DFT results

HSE06 predicts that TlAg2SrF8 in P2/m has a sizes of the largest moments within atomic spheres (Ag) of 0.34 μB. HSE06 predicts that Ce₂SnO₂ in #139 has a sizes of the largest moments within atomic spheres (Ce) of 0.87 μB. HSE06 predicts that FePaTcO6 in P-31c has a sizes of the largest moments within atomic spheres (Fe) of 4.07 μB and a sizes of the largest moments within atomic spheres (Tc) of 1.61 μB. HSE06 predicts that PdIrO4 in P2/m has a sizes of the largest moments within atomic spheres (Ir) of 0.52 μB and a sizes of the largest moments within atomic spheres (O) of 0.14 μB.